Calculated properties

crystal; space group; theory; remark; result
GaGeAsS; P3m1; r2SCAN + SOC; The undoped crystal's own electrons and holes change the coefficient by 10 μV/K or more up to 10¹⁸ per cm³ at 900 K, and the second set's often at heavier doping and lower temperature too. Those values hang on the gap, and on giving electrons and holes the same relaxation time. r2SCAN usually makes a gap too narrow. HSE06 gives these bands a gap of 1.50 eV; "intrinsic S at 600 K -170 uV/K; intrinsic S at 900 K -124 uV/K"
SnS; Cmc21; r2SCAN + SOC; -; "intrinsic S at 600 K -146 uV/K; intrinsic S at 900 K -179 uV/K"
Ba3Ge2N2; P21/m; r2SCAN + SOC; The undoped crystal's own electrons and holes change the coefficient by 10 μV/K or more up to 10²¹ per cm³ at 300 K, up to 10²¹ at 600 K and up to 10²¹ at 900 K, and the second set's often at heavier doping and lower temperature too. Those values, of which some even have their sign reversed, hang on the overlap, and on giving electrons and holes the same relaxation time. r2SCAN can close a real gap. HSE06 gives these bands no gap; "intrinsic S at 300 K -6 uV/K; intrinsic S at 600 K -14 uV/K; intrinsic S at 900 K -22 uV/K"
copper gallium aluminum sulfide (Cu2GaAlS4); #82; r2SCAN + SOC; -; "S_a (undoped, 900 K) -735 uV/K; thermoelectric power of the undoped crystal parallel to the c axis at 900 K -667 uV/K"